Computed values

Crystal; Case; Theory; Remark; Transition-state level, with the zero of energy at the separated reactants [eV]
bare TiN(100); reaction Ru(EtCp)2 → Ru(EtCp)* + EtCp* (Ru(EtCp)2 = bis(ethylcyclopentadienyl)ruthenium), 1.16 nm² cell; RPBE//r²SCAN+rVV10; "r2SCAN+rVV10 missed its lab check on barriers; a structure isn't fully relaxed"; 3.02